| Crystal | System | Functional | Remark | Relative energy of the singlet (triplet taken as zero) [kJ mol⁻¹] |
|---|---|---|---|---|
| gaseous Mo(NH2O)(acac)2(OH) | acac: acetylacetonate | ωB97M-V//ωB97X-D3(BJ) | the singlet is spin-contaminated, so the true gap may be twice this | 19.3 |
| gaseous Mo(SiH3O)(acac)2(OH) | acac: acetylacetonate | ωB97M-V//ωB97X-D3(BJ) | the singlet is spin-contaminated, so the true gap may be twice this | 34.8 |
| gaseous Mo(CH3N(CH3)NH)Br3 | - | PW6B95-D3(BJ)//ωB97X-D3(BJ) | the singlet is spin-contaminated, so the true gap may be twice this | 30.9 |
| gaseous RhO(C2H4)2(acac) | acac: acetylacetonate | ωB97M-V//ωB97X-D3(BJ) | the singlet is spin-contaminated, so the true gap may be twice this | 35.7 |